DFT results

BaCuBiSe3 in P21/m, (010) surface, 6.2 Å film by AM05 (remark: doubtful: it includes the strain energy of another functional's geometry) → surface energy σ 0.57 J m⁻²
Sc3NiGa3Ge2(10-10) surface in P-62m, #189, 22.9 Å film by DFT (LDA) (remark: doubtful: it includes the strain energy of another functional's geometry) → surface energy σ 1.27 J m⁻²
Au2Zn2In(100) surface in I4/mmm, #139, 9.2 Å film by PET-OMat-S (machine-learned potential) → surface energy σ 0.65 J m⁻²
Ba4BiI5(100) surface in Immm, #71, 7.7 Å film by r2SCAN+SOC (remark: doubtful: it includes the strain energy of another functional's geometry) → surface energy σ 0.39 J m⁻²
Ta5W4Zn in P4/mmm, (101) surface, 6.3 Å film by r2SCAN+SOC (remark: doubtful: it includes the strain energy of another functional's geometry) → surface energy σ 3.54 J m⁻²
RhBi2(010) surface in P-1, #2, 12.8 Å film by DFT-HSE06 (remark: doubtful: it includes the strain energy of another functional's geometry) → surface energy σ 0.76 J m⁻²
SrIrCuZn(11-20) surface in R3m, #160, 8.6 Å film by DFT-r2SCAN → surface energy σ 1.14 J m⁻²
Ca3PtAl3Sn2(10-10) surface in P-62m, #189, 18.8 Å film by DFT-HSE06 (remark: doubtful: it includes the strain energy of another functional's geometry) → surface energy σ 0.91 J m⁻²
NiCu5(10-10) surface in P-3m1, #164, 6.5 Å film by PET-OMat-S (machine-learned potential) → surface energy σ 1.76 J m⁻²
Y3CuAl5(10-10) surface in P-62m, #189, 12.0 Å film by vdW-DF3-opt1 (remark: doubtful: it includes the strain energy of another functional's geometry) → surface energy σ 1.46 J m⁻²
ScAgGa(100) surface in Immm, #71, 8.9 Å film by vdW-DF2 (remark: doubtful: it includes the strain energy of another functional's geometry) → surface energy σ 0.89 J m⁻²
Hf6Si2P(10-10) surface in P-62m, #189, 18.6 Å film by DFT-PBEsol → surface energy σ 2.40 J m⁻²
PtNiCu3(110) surface in Imm2, #44, 4.2 Å film by AM05 (remark: doubtful: it includes the strain energy of another functional's geometry) → surface energy σ 2.09 J m⁻²
Sc4Ag2CuAl(11-20) surface in R-3m, #166, 9.5 Å film by DFT-HSE06 (remark: doubtful: it includes the strain energy of another functional's geometry) → surface energy σ 1.29 J m⁻²
SrRu2Ge2(101) surface in I4/mmm, #139, 7.9 Å film by MACE-MPA-0 (machine-learned potential) → surface energy σ 1.34 J m⁻²
alpha-caesium perrhenate(001) surface, 14.7 Å film by r2SCAN+rVV10 (remark: doubtful: it includes the strain energy of another functional's geometry) → surface energy σ 0.22 J m⁻²